We ran r²SCAN on a defect pair of a Ga interstitial and B substituting for Ga in GaN (gallium mononitride) (charge 0, Cs symmetry, local vibrational mode: the 3rd highest of 4, in a phonon gap) (remark: its lab check passed, but had no case like this) and found that its isotope shift of the harmonic wavenumber (¹⁰B in place of ¹¹B at the defect's B) is 5.4 cm-1 and its isotope shift of the harmonic wavenumber (¹⁵N in place of ¹⁴N at an N 1.32 Å from the defect's B) is -6.0 cm-1.
We ran r²SCAN on a defect pair of O substituting for P and Be substituting for In in InP (indium monophosphide) (charge +2, Cs symmetry, local vibrational mode: the 8th highest of 8 found about its light atoms, in a phonon gap) (remark: its lab check passed, but had no case like this) and found that its isotope shift of the harmonic wavenumber (¹⁸O in place of ¹⁶O at the defect's O) is -2.4 cm-1.